With rVV10, we obtain for a sheet of Ag2TeI6 (space group P-31m) (2 layers) an electron affinity of 4.77 eV.

With r²SCAN, we obtain for the (100) surface plane of triclinic magnesium titanate (MgTiO3) (space group P-1) (5.0 Å thick) an electron affinity of 2.01 eV.

Calculations on a monoclinic manganese zinc fluoride MnZnF4(010) slab (space group P2_1/c) (7.2 Å thick) with SOGGA (remark: not the ground state) yield an electron affinity of 4.36 eV.

Calculations on a (110) film of HgZnS2 (about 8 Å thick (on the ordered crystal's own axes), with Te for the outermost S) with vdW-DF2 yield an electron affinity of 4.32 eV.

With SG4, we obtain for a rhombohedral CdIn4Sb4S(11-20) slab (space group R3m) (9.1 Å thick) an electron affinity of 3.70 eV.

Calculations on the (100) surface of Ag2AlBSe4 (space group I-4) (14.4 Å film) with PBEsol+D3(BJ) yield an electron affinity of 4.79 eV.

Calculations on the (100) surface of Ba4CaF10 (space group I4/m) (9.5 Å film) with HSE yield an electron affinity of 1.07 eV.

With LDA, we obtain for a 2D form of orthorhombic Sc2S2BrI (space group Pmm2) (N = 2 layers) (remark: doubtful) an electron affinity of 4.59 eV.

Calculations on a 2D form of niobium molybdenum selenide NbMo2Se6 with BEEF-vdW yield an electron affinity of 5.60 eV.

Calculations on a hexagonal perovskite rubidium cobalt trichloride(11-20) slab (space group P6_3/mmc) (10.4 Å thick) with HISS (remark: doubtful: this k-mesh is coarse for a metal) yield an electron affinity of 3.04 eV.

Calculations on a monoclinic lanthanum bismuth oxide LaBiO4(001) slab (space group C2/c) (8.3 Å thick) with r²SCAN yield an electron affinity of 4.74 eV.

With HSE, we obtain for an orthorhombic La2OSe2(110) slab (space group Cmc2_1) (4.0 Å thick) an electron affinity of 2.35 eV.